r²SCAN gives iridium-193 Mössbauer spectra of IrZn3 [I4/mmm] a quadrupole splitting (Ir) of -2.56 mm/s, a field gradient Vzz (Ir) of -16.6 ×10²¹ V/m² and a field gradient's asymmetry (Ir) of 0.00.

r²SCAN predicts that gold-197 Mössbauer spectra of Ag4Au [C2/m] has a quadrupole splitting (Au) of -0.59 mm/s, a field gradient Vzz (Au) of -5.53 ×10²¹ V/m² and a field gradient's asymmetry (Au) of 0.09.

r²SCAN gives gold-197 Mössbauer spectra of NbMnAu2 [P4/mmm] a quadrupole splitting (Au) of -0.96 mm/s, a field gradient Vzz (Au) of -9.05 ×10²¹ V/m² and a field gradient's asymmetry (Au) of 0.00.

r²SCAN predicts that iridium-193 Mössbauer spectra of ScRhIrGa [Pmmm] has a quadrupole splitting (Ir) of 2.74 mm/s, a field gradient Vzz (Ir) of 16.2 ×10²¹ V/m² and a field gradient's asymmetry (Ir) of 0.79.

r²SCAN gives gold-197 Mössbauer spectra of Zr2Pd3Au [P4mm] a quadrupole splitting (Au) of -1.91 mm/s, a field gradient Vzz (Au) of -18.0 ×10²¹ V/m² and a field gradient's asymmetry (Au) of 0.00.

r²SCAN predicts that gold-197 Mössbauer spectra of Ca8Mg2Au [C2/m] has a quadrupole splitting (Au) of -2.66 mm/s, a field gradient Vzz (Au) of -24.0 ×10²¹ V/m² and a field gradient's asymmetry (Au) of 0.51.

r²SCAN predicts that the 193Ir Mössbauer spectrum of Mg2IrGe2 [P4/mbm] has a quadrupole splitting (Ir) of 4.57 mm/s, a field gradient Vzz (Ir) of 29.6 ×10²¹ V/m² and a field gradient's asymmetry (Ir) of 0.00.

r²SCAN+rVV10 predicts that gold-197 Mössbauer spectra of C5H9AuBr3N [Pnma] has a quadrupole splitting (Au) of -2.36 mm/s, a field gradient Vzz (Au) of -21.5 ×10²¹ V/m² and a field gradient's asymmetry (Au) of 0.46.